Simulation summary

When Ce3FeInS7 (#173) (calculated at 300 K) is calculated with DFT-r2SCAN, the a-axis lattice thermal conductivity is 0.67 W/m·K, the κ_lat (b axis) is 0.67 W/m·K and the lattice thermal conductivity along [001] is 1.3 W/m·K. We ran DFT-r2SCAN on AlN (R3m) (at 300 K) and found that its 50% quantile of the κ_L-weighted phonon frequency distribution for a 100 nm grain size is 278 cm-1 and its 90% quantile of the κ_L-weighted phonon frequency distribution for a 100 nm grain size is 459 cm-1. When MgCd4Te5 (#160) (calculated at 300 K) is calculated with r2SCAN+rVV10, the 50% quantile of the κ_L-weighted phonon frequency distribution for a 100 nm grain size is 34 cm-1 and the 90% quantile of the κ_L-weighted phonon frequency distribution for a 100 nm grain size is 84 cm-1. We ran DFT-r2SCAN on Ru2SeS3 (#4) (remark: signs depend on the cell's orientation) and found that its r32^el is -0.13 pm/V, its r12^el is -0.09 pm/V, its r43^el is -0.13 pm/V, its r61^el is -0.10 pm/V, its r52^el is 0.08 pm/V and its r41^el is 0.08 pm/V.